Simulation summary

* monoclinic Co1 Ni4 Si10 [#12]: r2SCAN meta-GGA electronic density of states near the Fermi level (within about 0.4 eV) 0.186 states/eV per atom
* trigonal Se7 Te1 V3 W1 [#156], fixed WMo3Se7Te cell: DFT-LDA electronic density of states near the Fermi level (within about 0.4 eV) 0.548 states/eV per atom, spin polarisation in the vicinity of the Fermi level -11.17 %, maximum local spin moment 0.569 μ_B
* tetragonal Cd1 S1 Se1 Sn1 [#123]: DFT-LDA electronic density of states near the Fermi level (within about 0.4 eV) 0.169 states/eV per atom, maximum zone-centre phonon frequency ω_max of the modelled cell 237.3 cm⁻¹
* trigonal C6 Si5 Ta1 [#156]: GFN1-xTB (tight binding) electronic density of states near the Fermi level (within about 0.4 eV) 0.212 states/eV per atom
* W2Fe4ZnSn [R-3m], no spin: vdW-DF2 (remark: doubtful) electronic density of states near the Fermi level (within about 0.4 eV) 0.959 states/eV per atom
* trigonal Al1 Ir3 [#164]: DFT-LDA electronic density of states near the Fermi level (within about 0.4 eV) 0.747 states/eV per atom
* tetragonal P3 Sc2 Y1 [#123]: r2SCAN meta-GGA electronic density of states near the Fermi level (within about 0.4 eV) 0.091 states/eV per atom
* ZrTi7N8 [P2/m], +3.6% uniaxial strain along [001]: AM05 electronic density of states near the Fermi level (within about 0.4 eV) 0.399 states/eV per atom